DyPt2Si in Pnma was studied in r2SCAN, where its electronic DOS at the Fermi energy equals 0.36 per eV per atom.
SnPt₄Pd₂ in P1 was studied in r2SCAN, where its electronic DOS at the Fermi energy equals 0.95 per eV per atom.
Au₅Ba₈ in C2/m was studied in r2SCAN, where its electronic DOS at the Fermi energy equals 0.80 per eV per atom.
Within r2SCAN, InAu₆Hf₂ in C2/m is found to have an electronic DOS at the Fermi energy of 0.24 per eV per atom.
Within r2SCAN, NiCo in Pmmn is found to have an electronic DOS at the Fermi energy of 0.91 per eV per atom.
Au₉Hf in C2/m was studied in r2SCAN, where its electronic DOS at the Fermi energy equals 0.34 per eV per atom.
Within r2SCAN, Pd₅Te₆ in C2/m is found to have an electronic DOS at the Fermi energy of 0.62 per eV per atom.
Within r2SCAN, Th₃CeN₄ in Cmmm is found to have an electronic DOS at the Fermi energy of 0.47 per eV per atom.